DFT results

Crystal & Space group & Case & Functional & Remark & Lattice constant a [Å] & Lattice constant b [Å] & Lattice constant c [Å] & Change in volume per atom [%] \\
\hline
As$_2$Se$_5$ & Fdd2 & substitutional P on the As site, 1 in every 12 substituted & DFT (PBEsol) & doubtful: the cells may differ in a second way, such as a distortion that only some of them made, so their differences needn't come from the stated change & 11.78 & 28.35 & 5.786 & -6.529 \\